According to DFT-PBEsol, neutral lutetium on the lanthanum site (Lu_La) (site 2 of 2) in Lu2Y2La2O9 (P3m1) (45-atom cell, μ_i = μ_i(pure element)) (remark: doubtful: it includes the strain energy of another functional's geometry) has an E_f of -0.26 eV.
At the SCAN level, a neutral vacancy on the silicon sublattice (V_Si) (site 1 of 4) in MoW3Si8 (P2/m) (24-atom cell, μ_i = μ_i(pure element)) (remark: doubtful: it includes the strain energy of another functional's geometry) shows an E_f of 3.01 eV.
At the vdW-DF-cx level, neutral selenium on the molybdenum site (Se_Mo) in MoTaS2Se2 (P3m1) (24-atom cell, μ_i = μ_i(pure element)) (remark: doubtful: it includes the strain energy of another functional's geometry) shows an E_f of 5.03 eV.
According to DFT-PBEsol, a neutral vacancy on the phosphorus sublattice (V_P) in Ga3PAs2 (P3m1) (24-atom cell, μ_i = μ_i(pure element)) (remark: doubtful) has an E_f of 2.99 eV.
At the PBE+D3(BJ) level, a neutral titanium interstitial (Ti_i) in MoTiS4 (P-6m2) (24-atom cell, μ_i = μ_i(pure element)) shows an E_f of -2.37 eV.
According to SevenNet-l3i5 (machine-learned potential), a neutral vacancy on the magnesium sublattice (V_Mg) in ZnMgF4 (Cmmm) (-2% biaxial strain in the (001) plane ({001} in the parent tetragonal cell), 24-atom supercell, referenced to the pure elements) has an E_f of 11.99 eV.
At the DFT (r2SCAN) level, a neutral vacancy on the tantalum sublattice (V_Ta) in Ta2BP (R-3m) (28-atom cell, μ_i = μ_i(pure element)) shows an E_f of 3.86 eV.
At the RPBE level, a neutral interstitial hydrogen atom (H_i) in CoTe2 (Pnnm) (24-atom cell, Te-rich growth conditions) (remark: doubtful: it includes the strain energy of another functional's geometry) shows an E_f of 1.16 eV.
At the PBE+D3(BJ) level, a neutral vacancy on the selenium sublattice (V_Se) (next to 1 Mo and 2 W) in MoW3S4Se4 (Pmm2) (24-atom cell, μ_i = μ_i(pure element)) shows an E_f of 2.87 eV.
At the DFT (r2SCAN) level, a neutral H interstitial in Sc2In2AlN5 (R3m) (40-atom cell, from the pure elements) shows an E_f of 2.29 eV.
According to SevenNet-l3i5 (machine-learned potential), a neutral vacancy on the hafnium sublattice (V_Hf) (site 1 of 2) in Hf2GeSiO8 (I-4) (24-atom cell, μ_i = μ_i(pure element)) has an E_f of 16.57 eV.
At the DFT (LDA) level, a neutral vacancy on the phosphorus sublattice (V_P) (site 2 of 5) in Ga6P5As (P3m1) (36-atom cell, μ_i = μ_i(pure element)) (remark: doubtful: it includes the strain energy of another functional's geometry) shows an E_f of 3.60 eV.